DFT results

r2SCAN meta-GGA run on Y3Pd2Al (P4/mmm) finished: a = 3.506 Å, c lattice constant = 10.85 Å, crystal density = 6.308 g/cm3, mean nearest-neighbor separation = 3.038 Å, separation of the closest pair of atoms = 3.007 Å
r2SCAN meta-GGA run on MnGe (manganese monogermanide) (P6/mmm, no. 191) finished: a = 5.074 Å, c lattice constant = 4.089 Å, crystal density = 6.970 g/cm3, mean nearest-neighbor separation = 2.519 Å, separation of the closest pair of atoms = 2.515 Å
r2SCAN meta-GGA run on Sc9ZrAl2 (P4/mmm), Ga substituting for Al, 1 in 4 finished: a = 4.451 Å, c lattice constant = 13.62 Å, doped-site bond distance d_avg, averaged over the 12 nearest neighbours = 3.146 Å, change in average atomic volume = -0.510 %
r2SCAN meta-GGA run on ordered ZnS₀.₈₇₅Se₀.₁₂₅ (P-4m2, no. 115), In dopant on a Zn site (site 3 of 4), with 6.25% indium finished: a = 3.872 Å, c lattice constant = 21.92 Å, doped-site bond distance d_avg, averaged over the 4 nearest neighbours = 2.623 Å, change in average atomic volume = 2.984 %
r2SCAN meta-GGA run on Hf₃Ti₃GeSi₂ (P31m, no. 157) finished: a = 7.023 Å, c lattice constant = 3.642 Å
r2SCAN meta-GGA run on Nb2MnSi2 (P4/mbm) (remark: not the ground state) finished: a = 6.497 Å, c lattice constant = 3.559 Å
r2SCAN meta-GGA run on ordered Mg₀.₂₅Zn₀.₇₅O (Pmc2₁, no. 26) finished: a = 3.250 Å, lattice constant b = 11.22 Å, c lattice constant = 5.182 Å
r2SCAN meta-GGA run on ordered KTa₀.₅Nb₀.₅O₃ (Cm, no. 8), Ti dopant on a Nb site, 1 out of 4 finished: a = 5.666 Å, lattice constant b = 5.657 Å, c lattice constant = 7.964 Å, doped-site bond distance d_avg, averaged over the 6 nearest neighbours = 2.008 Å, change in average atomic volume = -0.681 %
r2SCAN meta-GGA run on beta-moly disilicide, Sc dopant on a Mo site, 1 out of 9 finished: a = 4.647 Å, c lattice constant = 6.531 Å, doped-site bond distance d_avg, averaged over the 10 nearest neighbours = 2.659 Å, change in average atomic volume = 1.944 %
r2SCAN meta-GGA run on Zr-Ni-Cu compound Zr₄NiCu (I422, no. 97) finished: a = 6.575 Å, c lattice constant = 5.172 Å
r2SCAN meta-GGA run on Ba-Ag-Pb compound BaAgPb₆ (P4/mmm, no. 123) finished: a = 5.040 Å, c lattice constant = 10.59 Å, crystal density = 9.186 g/cm3, mean nearest-neighbor separation = 3.189 Å, mean separation ⟨d⟩ between silver and its 8 closest neighbors = 3.062 Å
HSE06 hybrid DFT run on Ca₄LuB₃O₁₀ (Cm, no. 8) finished: a = 8.047 Å, lattice constant b = 15.99 Å, c lattice constant = 3.499 Å
r2SCAN meta-GGA run on Sr2Au3AgGa4 (C222) finished: a = 6.307 Å, lattice constant b = 6.334 Å, c lattice constant = 10.71 Å
r2SCAN meta-GGA run on Ta-Ru-Rh-Al compound TaRu₂RhAl₂ (P4mm, no. 99) finished: a = 3.088 Å, c lattice constant = 8.979 Å, crystal density = 10.47 g/cm3, mean nearest-neighbor separation = 2.616 Å, mean separation ⟨d⟩ between tantalum and its 14 closest neighbors = 2.852 Å
DFT (PBEsol) run on Hf2ZrTi5N8 (R3m), Cr substituting for Ti (site 4 of 5), 20% Cr finished: a = 3.069 Å, c lattice constant = 59.01 Å, doped-site bond distance d_avg, averaged over the 6 nearest neighbours = 2.076 Å, change in average atomic volume = -1.221 %
r2SCAN meta-GGA run on A15 V₃Ni, Nb dopant on a vanadium site, 1 out of 24 finished: a = 4.656 Å, doped-site bond distance d_avg, averaged over the 14 nearest neighbours = 2.745 Å, change in average atomic volume = 1.335 %
DFT (PBEsol) run on silver mercury tin selenide Ag₄Hg₃Sn₂Se₉ (P1, no. 1), Ga dopant on a Hg site (site 2 of 3), 1 out of 6 finished: a = 7.352 Å, lattice constant b = 7.374 Å, c lattice constant = 10.44 Å, doped-site bond distance d_avg, averaged over the 4 nearest neighbours = 2.466 Å, change in average atomic volume = -0.754 %
r2SCAN meta-GGA run on barium scandium zirconium oxide Ba₃Sc₂ZrO₉ (P-3m1, no. 164), Mg dopant on a Sc site, with 16.7% magnesium finished: a = 5.910 Å, c lattice constant = 7.257 Å, doped-site bond distance d_avg, averaged over the 6 nearest neighbours = 2.090 Å, change in average atomic volume = -0.482 %
r2SCAN meta-GGA run on Ag-Ga-Al compound Ag₂Ga₃Al₆ (R-3m, no. 166) finished: a = 2.928 Å, c lattice constant = 73.26 Å
r2SCAN meta-GGA run on MgPb2SnTe4 (P2/m), Al substituting for Pb (site 1 of 2), 1 in 8 finished: a = 7.741 Å, lattice constant b = 4.453 Å, c lattice constant = 7.741 Å, doped-site bond distance d_avg, averaged over the 6 nearest neighbours = 2.993 Å, change in average atomic volume = -2.125 %
r2SCAN meta-GGA run on Pd3Au12In (P4/mmm) finished: a = 4.103 Å, c lattice constant = 16.33 Å
r2SCAN meta-GGA run on niobium vanadium boride Nb₂V₂B₃ (C2/m, no. 12) finished: a = 10.56 Å, lattice constant b = 3.180 Å, c lattice constant = 5.281 Å, crystal density = 6.181 g/cm3, mean nearest-neighbor separation = 2.132 Å, β (conventional cell) = 104.0 °
r2SCAN meta-GGA run on Hf-Fe-Pt compound Hf₃FePt₁₂ (P4/mmm, no. 123) finished: a = 3.983 Å, c lattice constant = 15.88 Å
r2SCAN meta-GGA run on A15 triniobium germanide, Ir dopant on a Ge site, with 12.5% iridium finished: a = 5.145 Å, doped-site bond distance d_avg, averaged over the 12 nearest neighbours = 2.882 Å, change in average atomic volume = -0.133 %